First-principles data

sapphire (Al2O3), oxygen divacancy, charge +2, atom: Al with 5 O at 1.82 to 1.94 Å, 2.1 Å from the defect / HSE06 ΔSCF on r2SCAN geometries (remark: such values missed their lab check, which had only other elements) / Al 2p core-electron binding energy shift (ΔCEBE) relative to the pristine lattice: 0.79 eV